Computed values

Calculations on Y₂Ag₃AuIn₂ [P-4m2] with r2SCAN+rVV10 (remark: doubtful: it includes the strain energy of another functional's geometry) yield a mixing enthalpy with respect to Fm-3m YAg₂In and Fm-3m YAu₂In of -6.452 meV per atom.

With r2SCAN+SOC, we obtain for CdHgSe₂ [Cm] a V/N of 29 Å3/atom.

Calculations on In2AlGa3As6 [P1] with r2SCAN meta-GGA yield a softest optical mode frequency at q = 0 (negative if unstable) of 55.01 1/cm.

With rVV10, we obtain for GeBi₂Se₄ [R3m] (remark: doubtful: the gap is so narrow that the bands may be inverted) an electron effective mass m* of 4.44 m_e.

Calculations on Cs2MgH4 [I4/mmm] with DSH yield a calculated Eg^dir of 5.565 eV.

With DFT (PBEsol), we obtain for AgCuAl [Ama2] (remark: without LO-TO splitting) an ω_max(Γ) of 310 1/cm.

Calculations on LaScGa₂ [Cmmm] with HISS yield a DOS near EF (about ±0.4 eV) of 0.445 states/eV per atom.

Calculations on 1T-HfS₂ (-3% [11-20] uniaxial strain) with BEEF-vdW yield a V/N of 24 Å3/atom.

With r2SCAN+SOC, we obtain for Mo3Rh2Pt [P4/mmm] a formation energy from the elements of -0.2 eV atom⁻¹.

With PET-OMat-S (machine-learned potential), we obtain for Hf₂ZrN [Immm] (remark: without LO-TO splitting) an ω_max(Γ) of 557 1/cm.

With r2SCAN meta-GGA, we obtain for Cs₂Li₃At₅ [C2/m] (+1.2% equibiaxial strain in (100)) a calculated Eg^dir of 3.510 eV.

Calculations on NaAg₃ZrSe₄ [P-43m] with evGW0@r2SCAN yield a calculated Eg^dir of 2.663 eV.